Simulation summary

VZrSi(100) slab (P4/nmm), 7.4 Å slab by DFT (PBE) -> work function 3.91 eV
SnTiSe4 (P2/m), two-dimensional structure, layer count 1 by optB88-vdW -> work function 5.92 eV